Formula & System & Method & Remark & Result \\
\hline
amorphous InGaZnO4 with 6.9 OH per nm² & tricarbonyl(trimethylenemethane)ruthenium adsorbed, 1.16 nm² cell & transition-state theory on rev-vdW-DF2//r2SCAN+rVV10 & not checked against measurements; one patch of a glass that a learned potential made; the slab has a lower form & Arrhenius activation energy of molecular desorption (250 °C) 0.60 eV; log10 of the rate constant of molecular desorption in s⁻¹ (150 °C) 9.9; log10 of the rate constant of molecular desorption in s⁻¹ (250 °C) 11.3; log10 of the rate constant of molecular desorption in s⁻¹ (350 °C) 12.3; log10 of the rate constant of molecular desorption in s⁻¹ (450 °C) 12.9 \\
Be–Hg pair (neutral atoms, isolated) & lowest state found, E(AB) − E(A) − E(B) & scalar-relativistic MP2 & not checked against measurements & interaction energy (1.1 Å apart) 31.77 eV; interaction energy (1.2 Å apart) 21.34 eV; interaction energy (1.3 Å apart) 14.54 eV; interaction energy (1.4 Å apart) 9.953 eV; interaction energy (1.5 Å apart) 6.803 eV; interaction energy (1.6 Å apart) 4.634 eV \\